We ran r2SCAN+rVV10 on polar orthorhombic (Pca21) HfO2 (epitaxially strained to the (111) plane of the polar phase at 0% biaxial strain, in its own lowest-energy orientation) (remark: not checked against measurements) and found that its total energy relative to the ferroelectric orthorhombic (Pca2_1) film is 0.0 meV per formula unit.